Calculated properties

formula; functional; ε_s
SiO2 (ATO framework) with 12 CF2 linkages; PBE perturbation theory for the electronic part and Born charges, with r²SCAN-D4 force constants; 3.98